compound & symmetry & system & functional & remark & result \\
\hline
Sn$_2$SSe & - & two-dimensional (2D) nanosheet, in-plane strain: +2.25%, biaxial & GGA-PBEsol & - & electron affinity χ 3.51 eV \\
tetragonal Ba$_2$Al$_2$O$_5$ & P4/mmm & - & TM & - & effective mass of electrons 0.67 mₑ \\
Cr2Ru5Rh5 & P4mm & P4mm order with 62% unlike pairs & SevenNet-0 (machine-learned potential) & without LO-TO splitting & top zone-centre optical mode 247 cm-1 \\
monoclinic Si$_2$H$_4$O$_2$SSe & Pc & 2 GPa & HSE06+D3 & - & theoretical E$_g$ 4.40 eV \\
cubic Cr$_4$AgHgSe$_8$ & F$\bar{4}$3m & - & GGA-PBEsol & - & V/N 21.3 Å³/atom \\
Rb2NbBr2I4 & C2/m & +0.5% uniaxial strain along [100] & r²SCAN & - & cell parameter a 10.48 Å; b lattice parameter 11.76 Å; c-axis lattice parameter 7.774 Å; crystallographic density D$_x$ 4.365 g/cc; ⟨d$_{NN}$⟩ 2.916 Å; minimum distance from Nb to its nearest neighbors 2.547 Å \\
hexagonal Pd$_2$Ge & P6$_3$/mmc & - & SCAN+rVV10 & - & theoretical E$_g$ 0.00 eV \\
orthorhombic In$_2$Ga$_3$As$_2$Bi$_3$ & Imm2 & - & LDA & - & N(E) within ~0.2 eV of E$_F$ 0.104 states/eV per atom \\